Simulation summary

Ag3InGa3 in P63/mmc, No. 194, (0001) face, 7.1 Å thick layer by GGA-PBEsol => workfunction 4.34 eV
Pt8Al, (100) slab, approx. thickness: 8 Å, orientation: {110} (parent cubic basis) by rev-vdW-DF2 => workfunction 5.47 eV
ZnSn4 in Ccce, No. 68, (001) face, 9.8 Å thick layer by WC => workfunction 4.11 eV
La3Bi2Se in P-3m1, No. 164, (10-10) face, 7.8 Å thick layer by HSE03 => workfunction 2.92 eV
Ni8InSn2 in Immm, No. 71, (001) face, 5.5 Å thick layer by r²SCAN => workfunction 4.66 eV
AgCu5 in Amm2, No. 38, (010) face, 7.9 Å thick layer by r²SCAN => workfunction 4.35 eV
Ti2CoIn in C2/m, No. 12, (110) face, 9.0 Å thick layer by r2SCAN+rVV10 => workfunction 3.27 eV
V4N3 in I4/mmm, No. 139, (100) face, 6.1 Å thick layer by HISS => workfunction 3.15 eV
Fe3Sn in Pm-3m, No. 221, (111) face, 6.5 Å thick layer by r²SCAN => workfunction 4.53 eV
NiV2Se4 in C2/m, No. 12, (010) face, 5.0 Å thick layer by SG4 => workfunction 4.97 eV
LaAg2Al2 in P4/nmm, No. 129, (100) face, 11.0 Å thick layer by r2SCAN+D3(BJ)-ATM => workfunction 3.81 eV
Co4PdNi in Amm2, No. 38, (010) face, 7.6 Å thick layer by GGA-PBEsol => workfunction 4.58 eV
Mg2NiSi in P63/mmc, No. 194, (11-20) face, 8.2 Å thick layer by GGA-PBEsol => workfunction 4.09 eV
PdSeS in P3m1, No. 156, atomically thin sheet, 5-layer by r2SCAN+D3(BJ) (remark: doubtful) => workfunction 5.04 eV
CaIrPtSi2 in P4/nmm, (100) surface, 6.1 Å film by optB86b-vdW => workfunction 4.26 eV
TaMn, (110) slab, ~13 Å thick, outermost Mn replaced by Co by HSE12 => workfunction 4.68 eV
V2Se3 in P21/m, (010) surface, 8.2 Å film by r²SCAN => workfunction 4.97 eV
BaTiBi3 in P63/mmc, No. 194, (10-10) face, 19.5 Å thick layer by r2SCAN+rVV10 => workfunction 3.73 eV
Zr2SeTe3 in P-3m1, sheet, 3 layers by MS-B86bl => workfunction 4.90 eV
Ca4PtAu in C2/c, No. 15, (001) face, 10.9 Å thick layer by HSE => workfunction 2.90 eV
ZrMoN in P4/nmm, No. 129, (100) face, 8.0 Å thick layer by r²SCAN => workfunction 3.26 eV
Ba2Pt2Al in R-3m, No. 166, (11-20) face, 8.7 Å thick layer by GGA-PBEsol => workfunction 2.54 eV
ScRhCuAl in F-43m, No. 216, (110) face, 13.1 Å thick layer by SG4 => workfunction 3.86 eV
Ba2MgAu6Si in R-3m, No. 166, (10-10) face, 7.8 Å thick layer by DFT-LDA => workfunction 3.65 eV